Computed values

When a C atom (bonded to 3 H and Si; C-Si 1.85 Å) of intact adsorbed SiMe2(NMe2)2 on dehydrated amorphous SiO2 surface exposing strained silicon atoms and bearing 1.4 free OH groups per square nanometer (surface coverage 0.69 nm⁻²) is calculated with HSE06 ΔSCF on r²SCAN+rVV10 geometries (remark: its lab check passed, but had no case like this; one small patch, and a learned potential made the glass; the surface is metastable, as it has a lower form), the C 1s XPS binding energy referred to the vacuum level of the surface before adsorption and calibrated to a single measured peak is 290.79 eV.

We ran r²SCAN ΔSCF on r²SCAN+rVV10 geometries on a C atom (bonded to 2 H and 2 C; C-C 1.53 Å; one of 2 alike) of gaseous cyclohexene (single molecule in vacuum) and found that its C 1s BE (vs. E_vac, one-point calibration to experiment) is 290.43 eV, its C 1s binding energy shift relative to C bonded to 4 H in gas-phase CH4 is -0.41 eV, its ΔBE_initial(C 1s) vs. C bonded to 4 H in CH4(g) is 0.39 eV and its C 1s final-state shift (screening part only) vs. C bonded to 4 H in CH4(g) is -0.80 eV.

We ran PBEsol ΔSCF on r²SCAN+rVV10 geometries on a C atom (in C5O5W; bonded to O and W; one of 3 alike) of the adsorbed product of the step W(CO)6 → W(CO)5* + CO* on adsorbate-free W(110) (surface coverage 0.88 nm⁻²) (remark: its lab check passed, but had no case like this; the product may have lower forms) and found that its binding energy Eb of the carbon 1s level with respect to the Fermi energy after calibration to one experimental line is 285.98 eV.

When a C atom (in C4H12NSi; bonded to 3 H and Si; C-Si 1.86 Å) of the adsorbed product of the step SiMe2(NMe2)2 → SiMe2(NMe2)* + NMe2* on bare α-Al2O3 (0001) substrate (surface coverage 0.73 nm⁻²) is calculated with HSE06 ΔSCF on r²SCAN+rVV10 geometries (remark: its lab check passed, but had no case like this; the product may have lower forms), the C 1s XPS binding energy referred to the vacuum level of the surface before adsorption and calibrated to a single measured peak is 289.09 eV.